DFT results

crystal & space group & case & method & remark & result \\
\hline
YNi$_2$B$_2$C & I4/mmm, #139 & - & PBE & - & DOS near E$_F$ (about ±0.2 eV) 0.494 states/eV per atom \\
HfCrN2 & P3m1 & - & PBEsol & not the ground state & net magnetic moment μ 0.51 Bohr magnetons per atom \\
ZnPt2In3 & R3m & - & PET-OMat-S (machine-learned potential) & - & Hill-averaged shear modulus G$_H$ 15.00 GPa; isotropic Young's modulus in the Voigt–Reuss–Hill (VRH) scheme 42.60 GPa; C$_{11}$ 111.8 GPa; C$_{12}$ 78.11 GPa; C$_{13}$ 75.67 GPa; C$_{33}$ 112.1 GPa \\
4H-SiC & - & relaxed from P63mc polymorph 2 & r2SCAN+D3(BJ) & - & total energy with respect to the Imm2 structure -763.6 meV/atom \\